Computed values

Calculations on LaTiSbS6 (space group Cmc21) with r²SCAN+rVV10 yield a ρ of 4.10 g/cc, a formation energy with respect to competing phases of 226 meV per atom and a cohesive energy of 4.48 eV/atom.

With r2SCAN meta-GGA, we obtain for Al3Ni3Ge4 (space group Im-3m, cubic) a ρ of 6.18 g/cc, a cohesive energy of 4.21 eV/atom and a total density of states (TDOS) at E_F of 0.326 per eV per atom.

With r2SCAN meta-GGA, we obtain for Nb15CrO13 (space group P4/mmm, tetragonal) a ρ of 7.43 g/cc, a formation energy with respect to competing phases of 24 meV per atom, a cohesive energy of 6.69 eV/atom and a total density of states (TDOS) at E_F of 0.39 per eV per atom.

With r2SCAN meta-GGA, we obtain for MoGaO2 (space group C2/m, monoclinic) a ρ of 6.94 g/cc, a formation energy with respect to competing phases of 97 meV per atom, a cohesive energy of 5.15 eV/atom and a total density of states (TDOS) at E_F of 0.15 per eV per atom.

With r2SCAN meta-GGA, we obtain for YTa3N6 (space group R3) a ρ of 9.78 g/cc, a formation energy with respect to competing phases of 54 meV per atom and a cohesive energy of 7.06 eV/atom.

With r2SCAN meta-GGA, we obtain for NbP (space group I41md) a ρ of 6.44 g/cc, a cohesive energy of 6.02 eV/atom and a total density of states (TDOS) at E_F of 0.054 per eV per atom. When it is measured, the density is 6.5 g/cm³ (tetragonal, 298 K).

Calculations on NbAlInTe5 (space group R3m, rhombohedral) with r²SCAN+rVV10 yield a ρ of 6.00 g/cc, a formation energy with respect to competing phases of 107 meV per atom, a cohesive energy of 3.60 eV/atom and a total density of states (TDOS) at E_F of 0.02 per eV per atom.

With DFT (PBEsol), we obtain for Ta12CrGa5C6 (space group P-62m) a ρ of 13.16 g/cc, a formation energy with respect to competing phases of 51 meV per atom and a total density of states (TDOS) at E_F of 0.36 per eV per atom.

With r2SCAN meta-GGA, we obtain for ZnY2GeO6 (space group Fddd, orthorhombic) a ρ of 5.53 g/cc, a formation energy with respect to competing phases of 63 meV per atom and a cohesive energy of 5.87 eV/atom.

Calculations on Ga2Zn11O14 (space group P2/m, monoclinic) (spin-restricted) with r²SCAN+U yield a ρ of 5.79 g/cc.

Calculations on Ga4Si (space group I-4, tetragonal) with r2SCAN meta-GGA yield a ρ of 5.39 g/cc, a formation energy with respect to competing phases of 275 meV per atom, a cohesive energy of 2.93 eV/atom and a total density of states (TDOS) at E_F of 0.42 per eV per atom.

Calculations on AgPd3Ge (space group P-1, triclinic) with r2SCAN meta-GGA yield a ρ of 10.58 g/cc, a formation energy with respect to competing phases of 22 meV per atom, a cohesive energy of 4.15 eV/atom and a total density of states (TDOS) at E_F of 0.26 per eV per atom.

Calculations on MnTiTe2 (space group P-3m1) with r2SCAN meta-GGA yield a ρ of 6.15 g/cc, a formation energy with respect to competing phases of 52 meV per atom, a cohesive energy of 3.77 eV/atom and a total density of states (TDOS) at E_F of 0.03 per eV per atom.

With r²SCAN+rVV10, we obtain for Ni2MoS5 (space group Pmn21) a ρ of 4.82 g/cc, a formation energy with respect to competing phases of 81 meV per atom, a cohesive energy of 4.50 eV/atom and a total density of states (TDOS) at E_F of 0.17 per eV per atom.

With r²SCAN+U, we obtain for Ni2Si3O12C2 (space group C2/m, monoclinic) a ρ of 3.80 g/cc and a formation energy with respect to competing phases of 256 meV per atom.

With r²SCAN+rVV10, we obtain for WRh2O7 (space group Pc, monoclinic) a ρ of 7.66 g/cc, a formation energy with respect to competing phases of 44 meV per atom, a cohesive energy of 5.49 eV/atom and a total density of states (TDOS) at E_F of 0.22 per eV per atom.

With r²SCAN+rVV10, we obtain for NbCrS2 (space group Pc, monoclinic) a ρ of 5.44 g/cc, a formation energy with respect to competing phases of 152 meV per atom and a cohesive energy of 5.13 eV/atom.

Calculations on theta-Al2O3 with r2SCAN meta-GGA yield a ρ of 3.62 g/cc, a formation energy with respect to competing phases of 21 meV per atom and a cohesive energy of 6.43 eV/atom. In experiments on it, the density is 3.56 g/cm³ (θ, monoclinic). In experiments on Al2O3 (phase not stated), the cohesive energy is 3077 kJ/mol (atomization enthalpy at 298 K, from tabulated formation and atomization enthalpies, thermochemical cycle).

Calculations on Al2Si (space group Cmcm) with r2SCAN meta-GGA yield a ρ of 2.58 g/cc, a formation energy with respect to competing phases of 29 meV per atom, a cohesive energy of 3.92 eV/atom and a total density of states (TDOS) at E_F of 0.24 per eV per atom.

Calculations on tetragonal CuFe2O4 (space group I41/amd) with r²SCAN+U yield a ρ of 5.35 g/cc and a formation energy with respect to competing phases of 92 meV per atom. Experiment gives CuFe2O4 (spinel) a density of 5.42 g/cm³ (293 K).

With r2SCAN meta-GGA, we obtain for CoTi3N (space group Pm-3m, cubic) a ρ of 5.40 g/cc, a formation energy with respect to competing phases of 162 meV per atom, a cohesive energy of 5.59 eV/atom and a total density of states (TDOS) at E_F of 0.53 per eV per atom.

With r2SCAN meta-GGA, we obtain for NiTcSi2 (space group Pnma, orthorhombic) a ρ of 6.90 g/cc, a formation energy with respect to competing phases of 30 meV per atom, a cohesive energy of 5.58 eV/atom and a total density of states (TDOS) at E_F of 0.32 per eV per atom.

With r²SCAN+U, we obtain for VAu5O4 (space group I-4, tetragonal) a ρ of 11.22 g/cc and a formation energy with respect to competing phases of 231 meV per atom.

With r2SCAN meta-GGA, we obtain for Zn3O2 (space group Cmc21, orthorhombic) a ρ of 5.98 g/cc, a formation energy with respect to competing phases of 52 meV per atom, a cohesive energy of 3.28 eV/atom and a total density of states (TDOS) at E_F of 0.04 per eV per atom.

With r2SCAN meta-GGA, we obtain for Y2MnNi3 (space group P-3m1) a ρ of 7.05 g/cc, a formation energy with respect to competing phases of 76 meV per atom, a cohesive energy of 4.51 eV/atom and a total density of states (TDOS) at E_F of 0.65 per eV per atom.

Calculations on ordered FeGe0.2Si0.8 (space group P212121, orthorhombic) with r2SCAN meta-GGA yield a ρ of 6.84 g/cc, a formation energy with respect to competing phases of 54 meV per atom and a total density of states (TDOS) at E_F of 0.41 per eV per atom.

Calculations on Ru4Nb5B (space group P21/m, monoclinic) with r2SCAN meta-GGA yield a ρ of 9.80 g/cc, a formation energy with respect to competing phases of 28 meV per atom, a cohesive energy of 6.74 eV/atom and a total density of states (TDOS) at E_F of 0.64 per eV per atom.

With r2SCAN meta-GGA, we obtain for NbScO3 (space group R-3, rhombohedral) a ρ of 4.96 g/cc, a formation energy with respect to competing phases of 125 meV per atom and a cohesive energy of 6.92 eV/atom.

With r²SCAN+U, we obtain for Mo3FeO6 (space group Pc, monoclinic) a ρ of 6.28 g/cc and a formation energy with respect to competing phases of 19 meV per atom.

With r2SCAN meta-GGA, we obtain for Sr4Y2Se12P2 (space group P-1, triclinic) a ρ of 4.49 g/cc, a formation energy with respect to competing phases of 125 meV per atom and a cohesive energy of 4.11 eV/atom.

Calculations on In2CuSi2N5 (space group C2, monoclinic) with r2SCAN meta-GGA yield a ρ of 5.92 g/cc, a formation energy with respect to competing phases of 111 meV per atom and a cohesive energy of 4.73 eV/atom.

With r²SCAN+U, we obtain for Ni2P2O7 (space group C2/c) a ρ of 4.04 g/cc. Experiment gives Ni2P2O7 (β, C2/m) a density of 4.1698 g/cm³ (single crystal, 853 K, X-ray density, high-temperature Weissenberg X-ray).